## 8-formula-unit CaTiO3 perovskite supercell with 1 Sr substituted for Ca and 1 Zr for Ti, one quasi-random cell, stress-free, space group P1, pseudocubic axes a ≤ b ≤ c, single domain at 0 K and fixed strain
DFT-LDA results
remark: the same calculation in r2SCAN+rVV10 missed its lab check; the perovskite cell's tilts and polarity may come from its cation order; the cell is polar, so this may be a frozen ferroelectric's response; r2SCAN+rVV10 overestimates undoped CaTiO3's permittivity
avg. static dielectric constant κ: 192
static dielectric constant along a: 235
zero-frequency dielectric constant for E ∥ b: 235
total (ionic + electronic) dielectric constant in the c direction: 106

## unsaturated Ge bond with Ge_2Si back-bonds near the SiO2/Si0.25Ge0.75(001) interface, Si0.25Ge0.75 being strain-free, 0.5 Å into the Si0.25Ge0.75 from interface 2, total charge 0, reaction: Ge• + H2O → Ge-OH + H
r²SCAN results
remark: one path at one site in one model; the bonds that change differ from those named; the released atom ends up bonded, not free; may include a change elsewhere in the stack; not checked against measurements
E_TS − E(DB⁰) − E(H2O, gas): 0.83 eV
ΔE_FS vs. DB⁰ + H2O(g): 0.05 eV

## reaction CH4* → CH3* + H* on Si-terminated tetragonal MoSi2(112) precovered with 6.5 CH3 per nm², 1.24 nm² cell
rev-vdW-DF2 results
remark: this method missed its lab check on clean surfaces' barriers; the surface itself rearranges; the layer has a lower arrangement that the search missed; may include a further rebuilding of the surface
barrier height from the adsorbed reactant to the transition state: 2.05 eV

## tetragonal HfSiO4 (I41/amd, tetragonal), defect pair of a titanium substitutional on hafnium and an oxygen vacancy, charge -2, spin 1, about Cs symmetry, nucleus: Si with 4 O at 1.58 to 1.65 Å, 3.16 Å from the atom with the most spin
r²SCAN on HSE06 geometries results
remark: the isotropic part lacks core polarization
²⁹Si isotropic hyperfine coupling constant: -6.19 MHz
axial spin-dipolar term b of the ²⁹Si A-tensor (A∥ = a_iso + 2b): -0.46 MHz

## α-cristobalite SiO2(101) with 4.9 OCH3 per nm², C atom (in CH3AlCl; bonded to 3 H and Al) of reacted AlMe2Cl (split into CH3AlCl (on O) and C2H6 (with CH3 from the slab, with no bond to the surface)), coverage 0.61 per nm²
r²SCAN+rVV10 results
remark: other products may be lower
C-H bond distance: 1.09 angstrom
C-Al bond distance: 1.94 angstrom
height z (z = 0 at the top heavy atom of the adsorbate-free surface): 1.2 angstrom

## zinc-blende InP (F-43m), B on In's site next to interstitial H, charge +1, C3v symmetry
RPBE at r²SCAN's lattice results
H–P bond length at the defect (64-site supercell, single k-point): 1.426 angstrom
mean B–P distance over 3 neighbors of the defect B atom in a 64-site cell with one k-point: 1.966 angstrom

## amorphous Ga-Zn oxide (Ga:Zn = 1:1), metal with the most spin at an O vacancy holding one H (charge 0; with one electron trapped on metals)
HSE06 on r²SCAN geometries results
remark: not checked against measurements; a learned potential made the glass; the isotropic part lacks core polarization; such forms are almost never the stable ones; most sites may ionize in a larger cell; some sites aren't minima in HSE06
mean ⁶⁷Zn Fermi-contact hyperfine coupling across 9 sites where that is Zn: 501 MHz
minimum ⁶⁷Zn A_iso over 9 sites where that is Zn: 347 MHz
isotropic part of the ⁶⁷Zn hyperfine tensor, highest of 9 sites where that is Zn: 741 MHz
1σ scatter of the ⁶⁷Zn Fermi contact term A_iso across 9 sites where that is Zn: 149 MHz

## CHCCHO_ads on rhodium (100)
detailed balance with unit sticking on RPBE//rev-vdW-DF2 results
remark: the same calculation in rev-vdW-DF2 missed its lab check on binding energies
log10(k_d/s⁻¹) for desorption at 200 °C: -8.8
log10(k_d/s⁻¹) for desorption at 300 °C: -3.9
log10(k_d/s⁻¹) for desorption at 400 °C: -0.5

## near-interface V_O–H complex for HfO2/SiO2 on Si(001), 0.1 Å into the amorphous SiO2 from interface 1, the upper (001) face of Si against SiO2
HSE results
remark: one site in one model
net spin magnetic moment in charge state -1: 0.00 Bohr magnetons
shortest bond length of the H atom, to Si, charge state -1: 1.534 angstrom
atomic charge of H in the intrinsic atomic orbital basis, charge state -1: -0.19 e

## bare surface of amorphous InGaZnO4, band of the antisymmetric C-H stretch of CH3 bonded to Ga (2 modes per cell) at the reacting site after the step AlMe2* → AlMe* + Me* (earlier: AlMe3 monomer dissociates at its bond to Me), 1.2 nm² cell
GGA-PBEsol results
remark: such values missed their lab check in r2SCAN+rVV10; one small patch, and a learned potential made the glass; the product may have lower forms
mean harmonic wavenumber weighted by IR intensity: 3063 cm^-1

## CH3OH(a) → CH3(a) + OH(a) on Ru(0001) precovered with 5.9 × 10¹⁴ C2H5/cm², 1.02 nm² cell
RPBE//rev-vdW-DF2 results
remark: the program warned about an electronic state; a lower path, on which other bonds change too, may exist; the reactant is unbound in this method, so this means little
barrier height from the adsorbed reactant to the transition state: 2.79 eV

## reaction W((CH3)3CN)2(N(CH3)2)2* → W((CH3)3CN)2(N(CH3)2)* + N(CH3)2* on Si-terminated tetragonal WSi2(112)
harmonic transition-state theory on r²SCAN+rVV10//rev-vdW-DF2 results
remark: the same calculation in rev-vdW-DF2 missed its lab check on barriers; the saddle has no imaginary mode on a rigid slab; the surface itself rearranges; the barrier may be too low, as DFT didn't follow the whole path
200 °C forward rate constant, log10(k/s⁻¹): 9.1
300 °C forward rate constant, log10(k/s⁻¹): 9.8
400 °C forward rate constant, log10(k/s⁻¹): 10.4
log10(k_rev/s⁻¹) at 300 °C, per site at unit coverages: -2.1

## monoclinic HfO2 (P21/c), Ti on Hf's site next to interstitial N, net spin 0 μB at charge +1 and 1 μB at charge 0, in a metastable form at charge 0
r²SCAN results
remark: one charge is never the lowest (negative U); from an extrapolated curve; such barriers missed their lab check, and real ones can be far lower
classical electron-capture energy barrier from the crossing of the configuration-coordinate curves, initial charge +1: 0.13 eV

## amorphous In-Ga oxide (In:Ga = 3:1), O atom (bonded to 1 In and 1 Ga at 1.80 to 2.07 Å), defect-free, quenched sample 8
r²SCAN with semicore states results
remark: such values missed their lab check; a learned potential made the glass
¹⁷O quadrupole coupling C_Q (eQV_zz/h): -5.75 MHz

## SnS-type monolayer Sn2STe with Sn and S in the upper half and Sn and Te in the lower half, in a form with the polar displacement turned along the zigzag axis, on the polar form's lattice
r²SCAN results
remark: not checked against measurements; the gap closes away from the polar form, so it's sensitive to the k-mesh
energy relative to the polar phase: 258.76 meV per 4-atom cell

## first transition state in the aqueous cleavage of the Si-Si bond of Si(OH)3-Si(GeH3)3 (a cluster model of SiGe) by OH⁻, 3 further explicit waters, etchant at 1 mol/L, associative path; at this point: Si-O forms and H transfer
ωB97M-V/SMD//B3LYP-D4 results
Si-Si WBO (bond to leaving group): 0.85
charge of the central Si in Knizia's intrinsic atomic orbital scheme: 1.55 e
IAO partial charge of the leaving silicon atom: -0.13 e
Wiberg bond order (WBO) of the forming silicon–oxygen bond: 0.22

## amorphous ternary oxide containing indium and zinc in a mole ratio of 1 to 5, O atom (bonded to 1 In and 3 Zn at 1.88 to 2.22 Å), defect-free, quenched sample 6
r²SCAN with semicore states results
remark: such values missed their lab check; a learned potential made the glass; the sign means little, as η is near 1
¹⁷O quadrupole coupling C_Q (eQV_zz/h): 1.25 MHz

## rock-salt MgO, defect pair of a lithium substitutional on magnesium and a lithium substitutional on magnesium, charge 0, spin 1, about D2h symmetry, nucleus: Li with 4 O at 1.99 to 2.12 Å, part of the defect, 2.38 Å from the atom with the most spin, mean of 2 alike
DD-PBE0 on HSE06 geometries results
remark: HSE06, which gave the structure, may spread the hole too far
a_iso(⁷Li): -2.33 MHz
anisotropic ⁷Li hyperfine constant b (A∥ = a + 2b): -0.92 MHz
⁷Li quadrupole coupling constant (QCC): -0.10 MHz
spin-up minus spin-down electron count in the atom's Voronoi cell: 0.002 electrons

## amorphous 2:3:1 indium-gallium-zinc oxide, Ga atom (bonded to 5 O; 2.57 Å from the defect) at an O vacancy (charge +2; the missing O was bonded to 2 In and 2 Ga; nearest metals Ga at 2.4 Å, In at 2.5 Å, Ga at 2.6 Å, In at 2.9 Å and In at 3.6 Å)
r²SCAN results
remark: not checked against measurements; a learned potential made the glass; without the cell's charged background, about 0.2 eV higher per unit of positive charge; with the core hole its sign may differ
initial-state Ga 1s binding energy relative to the average for gallium in the defect-free film: 0.08 eV
Ga 1s binding energy shift in the initial-state approximation, relative to the same atom without the defect: 0.22 eV

## the transition state of the gas-phase abstraction Rh(MeCp)(chd) + CH3 → Rh(cyclo[CH2CHCHCHCHCH])(MeCp) + CH4, doublet path; chd: 1,3-cyclohexadiene
ωB97X-D3(BJ) results
bond-breaking C···H distance: 1.26 angstrom
MBO(C–H) for the breaking bond: 0.59
C···H separation in the nascent bond: 1.46 angstrom
C–H Mayer bond order (forming bond): 0.45

## MgZnO2 (Pmc21) with Ga on 12.5% of the Mg sites (2.6×10²¹ cm⁻³), ordered alloy, periodic array of neutral dopants, at the undoped r2SCAN lattice, no spin-orbit coupling
LAK on r²SCAN geometries results
remark: not checked against measurements
free electrons per dopant: 1

## the reaction AlH2(dmap)* → AlH(dmap)* + H* on Al/Cu-terminated η2-CuAl(001) (axes b < c < a), dmap: 1-dimethylamino-2-propoxide
rev-vdW-DF2 results
remark: this method puts whole depositions too far uphill
ΔE_r (each adsorbed species calculated separately): 0.26 eV

## hexagonal Pd2Si (P-62m, hexagonal), bound Cl–vacancy pair, with the vacancy on the Si site,, the lowest of the inequivalent Si sites, Cl next to 9 Pd
r²SCAN results
remark: rough, from a coarse k-mesh
relaxation volume ΔV_rel: 9.5 Å3

## freestanding (110)-oriented rutile TiO2 (P42/mnm) film 6 cation layers thick, 2×1 cell, bare, doped with 2 Lu for Ti and 1 O vacancy per 38 Å² cell, dopants in the outermost cation layer
r²SCAN+rVV10 results
remark: not checked against measurements
mean change on doping in the bond vectors of cation layer 1, counted from the face near the dopants: 1.09 angstrom
mean change on doping in the bond vectors of cation layer 2, counted from the face near the dopants: 0.28 angstrom
mean change on doping in the bond vectors of cation layer 3, counted from the face near the dopants: 0.10 angstrom
mean change on doping in the bond vectors of cation layer 4, counted from the face near the dopants: 0.05 angstrom
mean change on doping in the bond vectors of cation layer 5, counted from the face near the dopants: 0.03 angstrom
mean change on doping in the bond vectors of cation layer 6, counted from the face near the dopants: 0.01 angstrom